Simulation summary

compound, symmetry, case, functional, remark, theoretical bandgap energy [eV]
orthorhombic AgBr3Cs4, Cmmm, -, PBEsol, -, 2.17
Al3PAs2, I-4m2, "(100) surface, 6.0 Å film", HSE06, -, 0.90
(11-20)-oriented rhombohedral BaH4Ti surface, R-3m, 3.4 Å thick film, HSE12s, doubtful, 0.29
TaW2SnS8, Cm, "sheet, 2 layers", mBEEF, -, 0.00
tetragonal ordered Pd4Te0.5S0.5, P-4, -, HSE06, -, 0.00
(100)-oriented orthorhombic Al3Pt surface, Pnma, 3.4 Å thick film, mBEEF, -, 0.00
(100)-oriented tetragonal Ag2Br2Cl3Cs3 surface, I4/mmm, 5.1 Å thick film, HISS, -, 4.64
(10-10)-oriented hexagonal barium bromide surface, -, 14.6 Å thick film, GW (G₀W₀@r²SCAN), -, 6.53
(0001)-oriented rhombohedral Pd3Te2 surface, R32, 5.3 Å thick film, HSE06, -, 0.00
PdIn2, -, "(111) film, about 7 Å thick, with Cd for the outermost In", PBEsol, -, 0.00
(010)-oriented monoclinic Nb4W3 surface, Cm, 8.0 Å thick film, EV93, -, 0.00
(100)-oriented tetragonal InPd2Tb2 surface, P4/mbm, 3.8 Å thick film, PBEsol, -, 0.00
(001)-oriented tetragonal Rh2Ru surface, I4/mmm, 17.0 Å thick film, HISS, -, 0.00
monoclinic FePdPt5, Cm, -, r2SCAN, -, 0.00
(110)-oriented tetragonal Pd2Pt3 surface, I4/mmm, 5.8 Å thick film, HSE06, -, 0.00
(110)-oriented tetragonal MgSc4Y5 surface, P4/mmm, 7.3 Å thick film, HISS, -, 0.00
(001)-oriented triclinic Mo6Nb2Ti surface, P-1, 15.1 Å thick film, LDA, -, 0.00
(101)-oriented tetragonal BaCo2N2 surface, I4/mcm, 7.5 Å thick film, HISS+SOC, -, 0.00
(010)-oriented monoclinic Ge2Si3Sn surface, Cm, 4.0 Å layer with hydrogen surface passivation, LDA, -, 1.96
(010)-oriented monoclinic Fe2Nb2O7 surface, C2/m, 8.1 Å thick film, HSE06, -, 2.95
Cu2LaSbSn, -, "(110) surface slab, ~9 Å slab cut parallel to {100} of the tetragonal parent structure, with Zn occupying the outermost Cu sites", HSE06, -, 0.00
(100)-oriented orthorhombic CHf2NZr2 surface, Cmmm, 11.3 Å thick film, GAM, -, 0.00
(100)-oriented tetragonal Ga3LaNi surface, I-4m2, 4.2 Å thick film, HSE06, -, 0.00
monoclinic HgS2Zr, C2/c, -, HSE06, -, 0.00
orthorhombic BrCl3Cs2Yb, Immm, -, r2SCAN, 4f levels left out, 5.53
tetragonal ordered Ba0.8Sr0.2Au, P4/mmm, -, vdW-DF3-opt2, -, 0.00
trigonal BeTe3Zn2, P3m1, -, PBE0+SOC, -, 3.00
ZrTi3V2C6, C2/m, "(110) surface, 8.7 Å film", HSE06, -, 0.00
BaNbRhO6, P312, -, r2SCAN, -, 0.00
(11-20)-oriented trigonal C3Si5 surface, P3m1, 4.8 Å thick film, PBEsol, -, 0.00
orthorhombic GeMn2Rh3, Cmmm, -, HSE06, -, 0.00
FePtPdNi, R3m, -, r2SCAN, -, 0.00